DFT results

| crystal | symmetry | system | theory | theoretical electronic band gap [eV] |
|---|---|---|---|---|
| SnGeSe4 | I-4 | +1.5% biaxial strain in the (001) plane, other dimensions held | HSE06@PBE | 2.23 |